Simulation summary

DFT-r2SCAN predicts that recoil-free γ-ray resonance absorption by iridium-193 in tetragonal Ni15IrGe4 (space group P4/mmm, no. 123) has a δ_IS (Ir, rel. to Ir metal) of 0.98 mm/s. DFT-r2SCAN predicts that tetragonal PtRhSnO6 (space group P4_2nm, no. 102) (remark: Some of its fitted couplings may be false, so none of these values can be relied on) has a site-averaged Rh spin moment (incl. induced contributions) of 1 Bohr magnetons. DFT-r2SCAN gives cubic YB12 (space group Fm-3m, no. 225) an ω_p of 5.32 eV, an rms band velocity at the Fermi level of 10.7 ×10⁵ m/s and a product of electrical resistivity ρ and carrier mean free path λ of 18.6 ×10⁻¹⁶ Ω m². DFT-HSE06 gives monoclinic CaP2 (space group P2_1/c, no. 14) a theoretical minimum direct energy gap of 1.84 eV and a theoretical E_g (with SOC) of 1.52 eV.